Relaxed structures from a DFT study of these cases:
- a 2-atom Sb cluster on 4H-SiC(0001), with one H on each top Si atom
- a single Sb adatom on 4H-SiC(0001), with one H on each top Si atom
- a 3-atom Sb cluster on 4H-SiC(0001), with one H on each top Si atom
- a 4-atom Sb cluster on 4H-SiC(0001), with one H on each top Si atom
- a 5-atom Sb cluster on 4H-SiC(0001), with one H on each top Si atom
- a 6-atom Sb cluster on 4H-SiC(0001), with one H on each top Si atom

They can include metastable forms and reference structures, such as a clean host or a free molecule. Learned potentials proposed many of the starting structures, and made any amorphous part.

A slab (C48H24SbSi48, net moment 3 μB), relaxed in r2SCAN+rVV10 with the first 36 atoms held:
121
Lattice="10.6518 0 0 -5.3259 9.2248 0 0 0 29.3" pbc="T T F"
H 0 0 2
H 5.326 0 2
H 2.663 1.537 2
H 7.989 1.537 2
H 0 3.075 2
H 5.326 3.075 2
H -2.663 4.612 2
H 2.663 4.612 2
H 0 6.15 2
H 5.326 6.15 2
H -2.663 7.687 2
H 2.663 7.687 2
C 0 0 3.098
C 5.326 0 3.098
C 2.663 1.537 3.098
C 7.989 1.537 3.098
C 0 3.075 3.098
C 5.326 3.075 3.098
C -2.663 4.612 3.098
C 2.663 4.612 3.098
C 0 6.15 3.098
C 5.326 6.15 3.098
C -2.663 7.687 3.098
C 2.663 7.687 3.098
Si 3.551 0 3.729
Si 8.876 0 3.729
Si 0.888 1.537 3.729
Si 6.214 1.537 3.729
Si -1.775 3.075 3.729
Si 3.551 3.075 3.729
Si 0.888 4.612 3.729
Si 6.214 4.612 3.729
Si -1.775 6.15 3.729
Si 3.551 6.15 3.729
Si -4.438 7.687 3.729
Si 0.888 7.687 3.729
C 3.551 0 5.617
C 8.876 0 5.617
C 0.888 1.537 5.617
C 6.214 1.537 5.617
C -1.775 3.075 5.617
C 3.552 3.075 5.617
C 0.888 4.612 5.617
C 6.214 4.612 5.617
C -1.775 6.15 5.617
C 3.551 6.15 5.617
C -4.438 7.688 5.617
C 0.888 7.687 5.617
Si 0 0 6.245
Si 5.326 0 6.245
Si 2.663 1.537 6.245
Si 7.989 1.537 6.245
Si 0 3.075 6.244
Si 5.327 3.075 6.245
Si -2.662 4.612 6.245
Si 2.664 4.612 6.245
Si 0 6.149 6.245
Si 5.326 6.15 6.245
Si -2.663 7.687 6.245
Si 2.663 7.687 6.245
C 0 0 8.128
C 2.664 1.538 8.128
C 7.989 1.537 8.128
C 0.001 3.075 8.127
C 5.326 3.075 8.128
C -2.663 4.612 8.128
C 2.664 4.612 8.128
C 0.001 6.149 8.128
C 5.326 6.15 8.128
C -2.663 7.688 8.129
C 2.663 7.687 8.128
C 0 9.224 8.128
Si 1.775 0.001 8.762
Si 7.101 -0.001 8.762
Si -0.888 1.538 8.761
Si 4.44 1.537 8.762
Si 1.776 3.075 8.762
Si 7.102 3.075 8.762
Si -0.888 4.612 8.762
Si 4.439 4.613 8.762
Si -3.55 6.15 8.761
Si 1.776 6.149 8.762
Si -0.887 7.686 8.761
Si 4.438 7.687 8.761
C 1.775 -0.001 10.654
C -0.888 1.538 10.653
C 4.438 1.536 10.653
C 1.776 3.075 10.653
C 7.101 3.075 10.654
C -0.888 4.612 10.654
C 4.439 4.612 10.655
C -3.551 6.15 10.653
C 1.776 6.149 10.654
C -0.887 7.686 10.653
C 4.439 7.687 10.653
C 1.775 9.223 10.655
Si 5.325 -0.001 11.27
Si 10.651 0 11.268
Si 2.663 1.538 11.269
Si 7.989 1.537 11.269
Si 0.001 3.074 11.269
Si 5.326 3.074 11.27
Si -2.663 4.612 11.27
Si 2.663 4.612 11.271
Si 0 6.149 11.27
Si 5.326 6.15 11.271
Si -2.662 7.686 11.268
Si 2.664 7.686 11.271
H 5.322 -0.001 12.761
H 10.65 -0.001 12.759
H 2.664 1.538 12.76
H 7.99 1.537 12.759
H 0.002 3.071 12.76
H 5.325 3.073 12.76
H -2.665 4.614 12.759
H 2.662 4.61 12.761
H -0.001 6.151 12.76
H 5.328 6.153 12.761
H -2.662 7.684 12.76
H 2.666 7.687 12.761
Sb -3.561 9.216 15.573

A slab (C48H24SbSi48, net moment 3 μB), relaxed in r2SCAN+rVV10 with the first 36 atoms held:
121
Lattice="10.6518 0 0 -5.3259 9.2248 0 0 0 29.3" pbc="T T F"
H 0 0 2
H 5.326 0 2
H 2.663 1.537 2
H 7.989 1.537 2
H 0 3.075 2
H 5.326 3.075 2
H -2.663 4.612 2
H 2.663 4.612 2
H 0 6.15 2
H 5.326 6.15 2
H -2.663 7.687 2
H 2.663 7.687 2
C 0 0 3.098
C 5.326 0 3.098
C 2.663 1.537 3.098
C 7.989 1.537 3.098
C 0 3.075 3.098
C 5.326 3.075 3.098
C -2.663 4.612 3.098
C 2.663 4.612 3.098
C 0 6.15 3.098
C 5.326 6.15 3.098
C -2.663 7.687 3.098
C 2.663 7.687 3.098
Si 3.551 0 3.729
Si 8.876 0 3.729
Si 0.888 1.537 3.729
Si 6.214 1.537 3.729
Si -1.775 3.075 3.729
Si 3.551 3.075 3.729
Si 0.888 4.612 3.729
Si 6.214 4.612 3.729
Si -1.775 6.15 3.729
Si 3.551 6.15 3.729
Si -4.438 7.687 3.729
Si 0.888 7.687 3.729
C 3.551 0 5.617
C 8.877 0 5.617
C 0.888 1.538 5.617
C 6.214 1.537 5.617
C -1.775 3.075 5.617
C 3.551 3.075 5.617
C 0.888 4.612 5.617
C 6.214 4.612 5.617
C -1.775 6.15 5.617
C 3.551 6.15 5.617
C -4.438 7.687 5.617
C 0.888 7.687 5.617
Si 0 0 6.245
Si 5.326 0 6.245
Si 2.663 1.537 6.245
Si 7.989 1.537 6.245
Si 0 3.075 6.245
Si 5.326 3.074 6.245
Si -2.663 4.612 6.245
Si 2.663 4.612 6.245
Si 0 6.15 6.245
Si 5.326 6.15 6.245
Si -2.663 7.687 6.244
Si 2.663 7.687 6.245
C 0.001 0 8.128
C 5.326 0 8.128
C 2.663 1.537 8.128
C 7.99 1.537 8.128
C 0 3.075 8.128
C 5.326 3.075 8.128
C -2.663 4.612 8.128
C 2.663 4.613 8.128
C 0 6.15 8.128
C 5.327 6.15 8.128
C -2.663 7.687 8.128
C 2.664 7.688 8.128
Si 1.776 0 8.762
Si 7.101 0 8.761
Si -0.887 1.537 8.762
Si 4.439 1.537 8.762
Si 1.775 3.075 8.761
Si 7.102 3.075 8.762
Si -0.887 4.612 8.762
Si 4.439 4.612 8.761
Si -3.55 6.15 8.761
Si 1.775 6.15 8.761
Si -0.888 7.687 8.762
Si 4.439 7.688 8.761
C 1.775 -0.001 10.654
C 7.101 0 10.653
C -0.888 1.537 10.655
C 4.438 1.538 10.654
C 1.775 3.074 10.652
C 7.101 3.074 10.654
C -0.887 4.611 10.654
C 4.438 4.612 10.653
C -3.55 6.149 10.653
C 1.776 6.149 10.653
C -0.887 7.686 10.654
C 4.438 7.686 10.653
Si 5.326 0 11.27
Si 2.663 1.537 11.27
Si 7.989 1.537 11.271
Si 0.001 3.074 11.27
Si 5.326 3.075 11.271
Si -2.662 4.612 11.27
Si 2.663 4.611 11.267
Si 0.001 6.149 11.271
Si 5.327 6.15 11.268
Si -2.663 7.686 11.269
Si 2.663 7.688 11.268
Si -5.326 9.224 11.271
H 5.327 0 12.76
H 2.662 1.54 12.76
H 7.988 1.536 12.761
H 0.003 3.074 12.76
H 5.324 3.078 12.761
H -2.664 4.613 12.76
H 2.662 4.609 12.758
H 0.005 6.149 12.761
H 5.328 6.149 12.759
H -2.664 7.685 12.759
H 2.662 7.688 12.759
H 5.324 9.221 12.761
Sb 3.57 6.03 15.576

A slab (C48H24SbSi48, net moment 1 μB), relaxed in r2SCAN+rVV10 with the first 36 atoms held:
121
Lattice="10.6518 0 0 -5.3259 9.2248 0 0 0 29.3" pbc="T T F"
H 0 0 2
H 5.326 0 2
H 2.663 1.537 2
H 7.989 1.537 2
H 0 3.075 2
H 5.326 3.075 2
H -2.663 4.612 2
H 2.663 4.612 2
H 0 6.15 2
H 5.326 6.15 2
H -2.663 7.687 2
H 2.663 7.687 2
C 0 0 3.098
C 5.326 0 3.098
C 2.663 1.537 3.098
C 7.989 1.537 3.098
C 0 3.075 3.098
C 5.326 3.075 3.098
C -2.663 4.612 3.098
C 2.663 4.612 3.098
C 0 6.15 3.098
C 5.326 6.15 3.098
C -2.663 7.687 3.098
C 2.663 7.687 3.098
Si 3.551 0 3.729
Si 8.876 0 3.729
Si 0.888 1.537 3.729
Si 6.214 1.537 3.729
Si -1.775 3.075 3.729
Si 3.551 3.075 3.729
Si 0.888 4.612 3.729
Si 6.214 4.612 3.729
Si -1.775 6.15 3.729
Si 3.551 6.15 3.729
Si -4.438 7.687 3.729
Si 0.888 7.687 3.729
C 3.55 0 5.616
C 0.888 1.537 5.617
C 6.213 1.538 5.616
C -1.774 3.074 5.617
C 3.55 3.075 5.617
C 0.888 4.612 5.617
C 6.214 4.612 5.617
C -1.775 6.149 5.616
C 3.55 6.149 5.617
C 0.888 7.687 5.617
C 6.213 7.686 5.617
C 3.55 9.224 5.616
Si 5.325 -0.001 6.243
Si 2.662 1.537 6.246
Si 7.989 1.536 6.243
Si 0.001 3.074 6.246
Si 5.325 3.074 6.246
Si -2.663 4.611 6.243
Si 2.663 4.611 6.248
Si 0 6.148 6.245
Si 5.325 6.147 6.246
Si -2.664 7.686 6.243
Si 2.662 7.685 6.245
Si 5.325 9.223 6.243
C 5.324 -0.001 8.126
C 2.662 1.537 8.13
C 7.989 1.535 8.124
C 0.001 3.073 8.131
C 5.324 3.074 8.13
C -2.663 4.611 8.126
C 2.662 4.61 8.133
C 0 6.148 8.129
C 5.324 6.146 8.131
C -2.664 7.685 8.124
C 2.662 7.684 8.129
C 5.324 9.222 8.126
Si 4.437 1.535 8.763
Si 9.763 1.534 8.76
Si 1.776 3.074 8.772
Si 7.102 3.072 8.758
Si -0.888 4.609 8.762
Si 4.434 4.609 8.772
Si 1.775 6.146 8.767
Si 7.101 6.147 8.76
Si -0.89 7.686 8.758
Si 4.437 7.684 8.762
Si -3.553 9.221 8.758
Si 1.773 9.223 8.758
C 7.098 0.002 10.648
C 7.105 3.073 10.645
C -0.891 7.689 10.647
C -3.554 9.219 10.645
C 4.437 1.536 10.657
C 9.763 1.533 10.65
C 1.776 3.072 10.671
C -0.887 4.61 10.656
C 4.438 4.609 10.671
C -3.549 6.147 10.65
C 1.773 6.15 10.66
C 4.437 7.684 10.656
Si 2.661 1.526 11.271
Si 7.988 1.537 11.265
Si -0.004 3.07 11.271
Si 5.335 3.07 11.271
Si 2.66 4.616 11.323
Si 7.989 4.61 11.267
Si 5.331 6.15 11.271
Si -0.006 6.154 11.264
Si -2.664 7.687 11.265
Si 2.66 7.693 11.263
Si -5.325 9.223 11.267
Si -0.001 9.224 11.267
H 0.004 0.001 12.758
H 2.65 1.48 12.757
H 7.986 1.537 12.755
H -0.022 3.06 12.763
H 5.378 3.057 12.758
H 7.984 4.608 12.758
H -0.024 6.17 12.754
H 5.347 6.159 12.763
H -2.664 7.688 12.755
H 2.656 7.715 12.754
H 0.003 9.217 12.758
Sb 2.561 4.792 13.932
H 3.398 3.308 14.102

A slab (C48H24SbSi48, net moment 3 μB), relaxed in PBEsol with the first 36 atoms held:
121
Lattice="10.6518 0 0 -5.3259 9.2248 0 0 0 29.3" pbc="T T F"
H 0 0 2
H 5.326 0 2
H 2.663 1.537 2
H 7.989 1.537 2
H 0 3.075 2
H 5.326 3.075 2
H -2.663 4.612 2
H 2.663 4.612 2
H 0 6.15 2
H 5.326 6.15 2
H -2.663 7.687 2
H 2.663 7.687 2
C 0 0 3.098
C 5.326 0 3.098
C 2.663 1.537 3.098
C 7.989 1.537 3.098
C 0 3.075 3.098
C 5.326 3.075 3.098
C -2.663 4.612 3.098
C 2.663 4.612 3.098
C 0 6.15 3.098
C 5.326 6.15 3.098
C -2.663 7.687 3.098
C 2.663 7.687 3.098
Si 3.551 0 3.729
Si 8.876 0 3.729
Si 0.888 1.537 3.729
Si 6.214 1.537 3.729
Si -1.775 3.075 3.729
Si 3.551 3.075 3.729
Si 0.888 4.612 3.729
Si 6.214 4.612 3.729
Si -1.775 6.15 3.729
Si 3.551 6.15 3.729
Si -4.438 7.687 3.729
Si 0.888 7.687 3.729
C 3.551 0 5.617
C 8.877 0 5.617
C 0.887 1.537 5.617
C 6.214 1.538 5.617
C -1.775 3.075 5.617
C 3.55 3.075 5.617
C 0.887 4.612 5.617
C 6.214 4.612 5.617
C -1.775 6.149 5.617
C 3.551 6.15 5.617
C -4.438 7.686 5.617
C 0.888 7.687 5.617
Si 0.001 -0.001 6.247
Si 5.326 0 6.247
Si 2.663 1.537 6.247
Si 7.989 1.537 6.247
Si 0 3.075 6.248
Si 5.326 3.075 6.247
Si -2.663 4.612 6.248
Si 2.663 4.612 6.247
Si 0 6.15 6.247
Si 5.326 6.149 6.247
Si -2.663 7.687 6.247
Si 2.663 7.687 6.247
C 0 -0.001 8.132
C 5.327 0.001 8.131
C 2.662 1.537 8.132
C 7.989 1.538 8.132
C 0 3.074 8.132
C 5.326 3.074 8.132
C -2.662 4.612 8.132
C 2.663 4.612 8.132
C 5.326 6.149 8.132
C 0 6.15 8.132
C -2.662 7.686 8.132
C 2.663 7.688 8.132
Si 7.101 0 8.768
Si -0.887 1.537 8.768
Si 4.438 1.537 8.767
Si 1.775 3.074 8.767
Si 7.101 3.075 8.768
Si -0.887 4.612 8.768
Si 4.438 4.612 8.768
Si -3.551 6.149 8.768
Si 1.776 6.15 8.768
Si -0.887 7.688 8.768
Si 4.439 7.686 8.768
Si -3.55 9.224 8.768
C 1.776 0 10.661
C 7.101 0.001 10.661
C -0.887 1.537 10.66
C 4.439 1.538 10.66
C 1.775 3.075 10.66
C 7.102 3.075 10.661
C -0.887 4.612 10.661
C 4.438 4.612 10.661
C -3.55 6.149 10.66
C 1.775 6.15 10.66
C -0.887 7.688 10.66
C 4.438 7.687 10.66
Si 0 -0.001 11.276
Si 5.326 0 11.278
Si 2.664 1.538 11.276
Si 7.99 1.538 11.279
Si 0 3.074 11.279
Si 5.327 3.075 11.278
Si -2.662 4.612 11.279
Si 2.663 4.612 11.277
Si 5.327 6.15 11.277
Si 0 6.15 11.278
Si -2.662 7.686 11.276
Si 2.663 7.687 11.277
H 0.004 0 12.782
H 5.324 0 12.781
H 2.662 1.535 12.782
H 7.991 1.537 12.782
H 0.002 3.073 12.782
H 5.326 3.074 12.781
H -2.663 4.613 12.782
H 2.662 4.612 12.78
H 0 6.15 12.781
H 5.327 6.152 12.781
H -2.664 7.691 12.782
H 2.664 7.687 12.78
Sb -3.558 9.219 15.405

A slab (C48H24SbSi48, net moment 3 μB), relaxed in rev-vdW-DF2 with the first 36 atoms held:
121
Lattice="10.6518 0 0 -5.3259 9.2248 0 0 0 29.3" pbc="T T F"
H 0 0 2
H 5.326 0 2
H 2.663 1.537 2
H 7.989 1.537 2
H 0 3.075 2
H 5.326 3.075 2
H -2.663 4.612 2
H 2.663 4.612 2
H 0 6.15 2
H 5.326 6.15 2
H -2.663 7.687 2
H 2.663 7.687 2
C 0 0 3.098
C 5.326 0 3.098
C 2.663 1.537 3.098
C 7.989 1.537 3.098
C 0 3.075 3.098
C 5.326 3.075 3.098
C -2.663 4.612 3.098
C 2.663 4.612 3.098
C 0 6.15 3.098
C 5.326 6.15 3.098
C -2.663 7.687 3.098
C 2.663 7.687 3.098
Si 3.551 0 3.729
Si 8.876 0 3.729
Si 0.888 1.537 3.729
Si 6.214 1.537 3.729
Si -1.775 3.075 3.729
Si 3.551 3.075 3.729
Si 0.888 4.612 3.729
Si 6.214 4.612 3.729
Si -1.775 6.15 3.729
Si 3.551 6.15 3.729
Si -4.438 7.687 3.729
Si 0.888 7.687 3.729
C 3.551 0 5.624
C 8.876 0 5.624
C 0.888 1.537 5.624
C 6.214 1.537 5.624
C -1.775 3.075 5.624
C 3.552 3.075 5.624
C 0.888 4.612 5.624
C 6.214 4.612 5.624
C -1.775 6.15 5.624
C 3.551 6.15 5.624
C -4.438 7.688 5.624
C 0.888 7.687 5.624
Si 0 0 6.259
Si 5.326 0 6.259
Si 2.663 1.537 6.259
Si 7.989 1.537 6.259
Si 0 3.075 6.258
Si 5.327 3.075 6.259
Si -2.662 4.612 6.259
Si 2.664 4.612 6.259
Si 0 6.149 6.259
Si 5.326 6.15 6.259
Si -2.663 7.687 6.259
Si 2.663 7.687 6.259
C 0 0 8.149
C 2.664 1.538 8.149
C 7.989 1.537 8.149
C 0.001 3.075 8.148
C 5.326 3.075 8.149
C -2.663 4.612 8.149
C 2.664 4.612 8.149
C 0.001 6.149 8.149
C 5.326 6.15 8.149
C -2.663 7.688 8.149
C 2.663 7.687 8.149
C 0 9.224 8.149
Si 1.775 0.001 8.788
Si 7.101 -0.001 8.789
Si -0.888 1.538 8.787
Si 4.44 1.537 8.788
Si 1.776 3.075 8.788
Si 7.102 3.075 8.788
Si -0.888 4.612 8.788
Si 4.439 4.613 8.789
Si -3.55 6.15 8.787
Si 1.776 6.149 8.789
Si -0.887 7.686 8.788
Si 4.438 7.687 8.788
C 1.775 -0.001 10.688
C -0.888 1.538 10.686
C 4.438 1.536 10.687
C 1.776 3.075 10.687
C 7.101 3.075 10.688
C -0.888 4.612 10.688
C 4.439 4.612 10.688
C -3.551 6.15 10.686
C 1.776 6.149 10.688
C -0.887 7.686 10.686
C 4.439 7.687 10.686
C 1.775 9.223 10.688
Si 5.325 -0.001 11.311
Si 10.651 0 11.309
Si 2.663 1.538 11.309
Si 7.989 1.537 11.31
Si 0.001 3.074 11.31
Si 5.326 3.074 11.311
Si -2.663 4.612 11.31
Si 2.663 4.612 11.312
Si 0 6.149 11.311
Si 5.326 6.15 11.312
Si -2.662 7.686 11.309
Si 2.664 7.686 11.312
H 5.322 -0.001 12.811
H 10.65 -0.001 12.81
H 2.664 1.538 12.81
H 7.99 1.537 12.81
H 0.002 3.071 12.81
H 5.325 3.073 12.811
H -2.665 4.614 12.81
H 2.662 4.61 12.812
H -0.001 6.151 12.811
H 5.328 6.153 12.812
H -2.662 7.684 12.81
H 2.666 7.687 12.811
Sb -3.561 9.216 15.624

A slab (C48H24Sb2Si48), relaxed in r2SCAN+rVV10 with the first 36 atoms held:
122
Lattice="10.6518 0 0 -5.3259 9.2248 0 0 0 29.3" pbc="T T F"
H 0 0 2
H 5.326 0 2
H 2.663 1.537 2
H 7.989 1.537 2
H 0 3.075 2
H 5.326 3.075 2
H -2.663 4.612 2
H 2.663 4.612 2
H 0 6.15 2
H 5.326 6.15 2
H -2.663 7.687 2
H 2.663 7.687 2
C 0 0 3.098
C 5.326 0 3.098
C 2.663 1.537 3.098
C 7.989 1.537 3.098
C 0 3.075 3.098
C 5.326 3.075 3.098
C -2.663 4.612 3.098
C 2.663 4.612 3.098
C 0 6.15 3.098
C 5.326 6.15 3.098
C -2.663 7.687 3.098
C 2.663 7.687 3.098
Si 3.551 0 3.729
Si 8.876 0 3.729
Si 0.888 1.537 3.729
Si 6.214 1.537 3.729
Si -1.775 3.075 3.729
Si 3.551 3.075 3.729
Si 0.888 4.612 3.729
Si 6.214 4.612 3.729
Si -1.775 6.15 3.729
Si 3.551 6.15 3.729
Si -4.438 7.687 3.729
Si 0.888 7.687 3.729
C 3.551 0 5.617
C 8.876 0 5.617
C 0.888 1.537 5.617
C 6.214 1.537 5.617
C -1.775 3.075 5.617
C 3.552 3.075 5.617
C 0.889 4.612 5.617
C 6.214 4.612 5.617
C -1.775 6.15 5.617
C 3.551 6.15 5.617
C -4.438 7.688 5.617
C 0.888 7.687 5.617
Si 0 0 6.245
Si 5.326 0 6.245
Si 2.663 1.537 6.245
Si 7.989 1.538 6.245
Si 0 3.075 6.244
Si 5.327 3.075 6.245
Si -2.663 4.612 6.245
Si 2.664 4.612 6.245
Si 0 6.149 6.244
Si 5.327 6.15 6.245
Si -2.663 7.687 6.245
Si 2.663 7.687 6.245
C 0 0 8.129
C 5.326 0 8.128
C 2.664 1.538 8.129
C 7.989 1.537 8.129
C 0 3.075 8.127
C 5.326 3.075 8.128
C -2.663 4.612 8.128
C 2.665 4.612 8.128
C 0.001 6.15 8.128
C 5.327 6.15 8.128
C -2.664 7.688 8.129
C 2.663 7.687 8.128
Si 1.775 0.001 8.763
Si 7.101 0 8.762
Si -0.887 1.538 8.763
Si 4.439 1.537 8.763
Si 1.775 3.075 8.762
Si 7.102 3.075 8.762
Si -0.887 4.612 8.761
Si 4.44 4.612 8.761
Si 1.776 6.149 8.761
Si -3.55 6.15 8.762
Si -0.888 7.687 8.761
Si 4.438 7.687 8.762
C 1.775 -0.001 10.656
C 7.101 -0.001 10.653
C -0.888 1.538 10.656
C 4.438 1.536 10.655
C 1.776 3.074 10.653
C 7.101 3.074 10.655
C -0.888 4.612 10.652
C 4.439 4.612 10.652
C -3.551 6.15 10.655
C 1.776 6.149 10.653
C -0.888 7.687 10.652
C 4.439 7.688 10.654
Si 0 0 11.272
Si 2.663 1.538 11.272
Si 7.988 1.536 11.271
Si 0.001 3.076 11.27
Si 5.325 3.075 11.27
Si -2.663 4.612 11.27
Si 2.664 4.611 11.268
Si 0 6.15 11.266
Si 5.325 6.15 11.27
Si -2.663 7.687 11.271
Si 2.663 7.687 11.269
Si 0 9.223 11.271
H 2.662 1.539 12.762
H 7.987 1.535 12.761
H 0.002 3.08 12.76
H 5.324 3.078 12.761
H -2.66 4.613 12.76
H 2.666 4.607 12.757
H 5.321 6.149 12.761
H -0.004 6.151 12.757
H -2.66 7.685 12.761
H 2.663 7.691 12.759
H 0.001 9.22 12.761
H 5.324 9.222 12.762
Sb 2.901 6.269 15.75
Sb 0.492 5.705 15.917

A slab (C48H24Sb2Si48), relaxed in r2SCAN+rVV10 with the first 36 atoms held:
122
Lattice="10.6518 0 0 -5.3259 9.2248 0 0 0 29.3" pbc="T T F"
H 0 0 2
H 5.326 0 2
H 2.663 1.537 2
H 7.989 1.537 2
H 0 3.075 2
H 5.326 3.075 2
H -2.663 4.612 2
H 2.663 4.612 2
H 0 6.15 2
H 5.326 6.15 2
H -2.663 7.687 2
H 2.663 7.687 2
C 0 0 3.098
C 5.326 0 3.098
C 2.663 1.537 3.098
C 7.989 1.537 3.098
C 0 3.075 3.098
C 5.326 3.075 3.098
C -2.663 4.612 3.098
C 2.663 4.612 3.098
C 0 6.15 3.098
C 5.326 6.15 3.098
C -2.663 7.687 3.098
C 2.663 7.687 3.098
Si 3.551 0 3.729
Si 8.876 0 3.729
Si 0.888 1.537 3.729
Si 6.214 1.537 3.729
Si -1.775 3.075 3.729
Si 3.551 3.075 3.729
Si 0.888 4.612 3.729
Si 6.214 4.612 3.729
Si -1.775 6.15 3.729
Si 3.551 6.15 3.729
Si -4.438 7.687 3.729
Si 0.888 7.687 3.729
C 3.551 0 5.617
C 8.876 0 5.617
C 0.888 1.537 5.617
C 6.214 1.537 5.617
C -1.775 3.075 5.617
C 3.551 3.075 5.617
C 0.888 4.612 5.617
C 6.214 4.612 5.617
C 3.551 6.15 5.617
C -1.774 6.15 5.617
C -4.438 7.688 5.617
C 0.888 7.688 5.617
Si 0 0 6.245
Si 5.326 0 6.245
Si 2.663 1.538 6.245
Si 7.989 1.538 6.245
Si 0 3.075 6.245
Si 5.326 3.075 6.245
Si -2.663 4.613 6.245
Si 2.663 4.612 6.245
Si 0.001 6.149 6.245
Si 5.327 6.149 6.245
Si -2.663 7.687 6.244
Si 2.663 7.687 6.245
C 0 0.001 8.128
C 5.326 0 8.129
C 2.663 1.538 8.129
C 7.989 1.537 8.129
C 0 3.075 8.129
C 5.326 3.074 8.128
C -2.663 4.612 8.128
C 2.664 4.612 8.129
C 0.001 6.15 8.128
C 5.327 6.15 8.128
C -2.663 7.688 8.127
C 2.664 7.687 8.129
Si 1.775 0 8.762
Si 7.101 -0.001 8.763
Si -0.888 1.538 8.763
Si 4.438 1.537 8.763
Si 1.776 3.075 8.763
Si 7.101 3.075 8.761
Si -0.887 4.612 8.761
Si 4.439 4.612 8.762
Si 1.776 6.15 8.762
Si -3.55 6.15 8.761
Si -0.888 7.687 8.762
Si 4.439 7.687 8.762
C 1.775 0 10.653
C 7.101 0 10.656
C -0.887 1.536 10.656
C 4.439 1.537 10.655
C 1.776 3.074 10.655
C 7.101 3.073 10.653
C -0.887 4.611 10.653
C 4.438 4.611 10.653
C -3.55 6.149 10.653
C 1.775 6.149 10.655
C -0.887 7.686 10.653
C 4.438 7.687 10.654
Si 2.663 1.536 11.271
Si 7.989 1.537 11.272
Si 0 3.074 11.271
Si 5.326 3.075 11.271
Si -2.663 4.611 11.266
Si 2.664 4.612 11.271
Si -0.001 6.149 11.269
Si 5.326 6.149 11.267
Si -2.663 7.688 11.269
Si 2.663 7.687 11.272
Si -5.325 9.223 11.27
Si -0.001 9.223 11.271
H 2.662 1.534 12.761
H 7.988 1.54 12.762
H -0.001 3.077 12.762
H 5.328 3.077 12.761
H 2.666 4.612 12.761
H 7.988 4.606 12.757
H -0.006 6.149 12.761
H 5.323 6.146 12.758
H -2.66 7.692 12.757
H 2.666 7.687 12.762
H -5.323 9.22 12.762
H -0.002 9.222 12.761
Sb 6.244 6.985 15.796
Sb -2.418 5.507 15.861

A slab (C48H24Sb2Si48), relaxed in r2SCAN+rVV10 with the first 36 atoms held:
122
Lattice="10.6518 0 0 -5.3259 9.2248 0 0 0 29.3" pbc="T T F"
H 0 0 2
H 5.326 0 2
H 2.663 1.537 2
H 7.989 1.537 2
H 0 3.075 2
H 5.326 3.075 2
H -2.663 4.612 2
H 2.663 4.612 2
H 0 6.15 2
H 5.326 6.15 2
H -2.663 7.687 2
H 2.663 7.687 2
C 0 0 3.098
C 5.326 0 3.098
C 2.663 1.537 3.098
C 7.989 1.537 3.098
C 0 3.075 3.098
C 5.326 3.075 3.098
C -2.663 4.612 3.098
C 2.663 4.612 3.098
C 0 6.15 3.098
C 5.326 6.15 3.098
C -2.663 7.687 3.098
C 2.663 7.687 3.098
Si 3.551 0 3.729
Si 8.876 0 3.729
Si 0.888 1.537 3.729
Si 6.214 1.537 3.729
Si -1.775 3.075 3.729
Si 3.551 3.075 3.729
Si 0.888 4.612 3.729
Si 6.214 4.612 3.729
Si -1.775 6.15 3.729
Si 3.551 6.15 3.729
Si -4.438 7.687 3.729
Si 0.888 7.687 3.729
C 3.551 0 5.617
C 8.877 0 5.617
C 0.888 1.537 5.617
C 6.214 1.537 5.617
C -1.775 3.075 5.617
C 3.551 3.075 5.617
C 0.888 4.612 5.617
C 6.214 4.612 5.617
C -1.775 6.15 5.617
C 3.551 6.15 5.617
C -4.438 7.687 5.617
C 0.888 7.687 5.617
Si 0 0 6.245
Si 5.326 0 6.245
Si 2.663 1.537 6.245
Si 7.989 1.537 6.245
Si 0 3.075 6.245
Si 5.326 3.075 6.245
Si -2.663 4.612 6.245
Si 2.663 4.612 6.245
Si 0 6.15 6.245
Si 5.326 6.15 6.245
Si -2.663 7.687 6.246
Si 2.663 7.687 6.245
C 0 0 8.129
C 5.327 0 8.129
C 2.663 1.538 8.128
C 7.99 1.537 8.129
C 0 3.075 8.129
C 5.327 3.075 8.128
C -2.662 4.613 8.129
C 2.663 4.612 8.128
C 0 6.15 8.129
C 5.327 6.15 8.129
C -2.663 7.688 8.129
C 2.664 7.688 8.129
Si 1.776 0 8.764
Si 7.102 0 8.764
Si -0.887 1.538 8.765
Si 4.439 1.537 8.762
Si 1.775 3.075 8.763
Si 7.102 3.075 8.763
Si -0.887 4.613 8.764
Si 4.439 4.613 8.762
Si -3.55 6.15 8.764
Si 1.775 6.15 8.763
Si -0.887 7.688 8.764
Si 4.439 7.688 8.764
C 1.776 0 10.656
C 7.101 0 10.656
C -0.888 1.538 10.658
C 4.439 1.537 10.653
C 1.776 3.075 10.655
C 7.102 3.075 10.654
C -0.887 4.612 10.657
C 4.439 4.613 10.653
C -3.551 6.149 10.656
C 1.775 6.15 10.654
C -0.888 7.687 10.656
C 4.439 7.687 10.656
Si 0.001 0 11.273
Si 5.326 0 11.273
Si 2.664 1.537 11.27
Si 7.988 1.538 11.274
Si 0.001 3.075 11.273
Si 5.327 3.075 11.267
Si -2.663 4.612 11.273
Si 2.664 4.613 11.269
Si 0.001 6.15 11.272
Si 5.326 6.149 11.273
Si -2.663 7.687 11.273
Si 2.663 7.687 11.272
H 0.003 0 12.763
H 5.326 0.002 12.763
H 2.668 1.538 12.762
H 7.983 1.541 12.765
H 0.004 3.076 12.764
H 5.327 3.075 12.758
H 2.664 4.616 12.76
H 7.986 4.609 12.764
H 0.003 6.149 12.763
H 5.325 6.146 12.763
H -2.663 7.689 12.763
H 2.663 7.684 12.763
Sb 3.766 3.183 15.62
Sb 5.85 3 16.949
